| compound | functional | transition-state level on the energy profile, with the gas-phase reactant as zero [eV] |
|---|---|---|
| SiH(CH₃)₃* dissociation to Si(CH₃)₃* + H* at the (111) surface of copper | RPBE//rev-vdW-DF2 | 0.72 |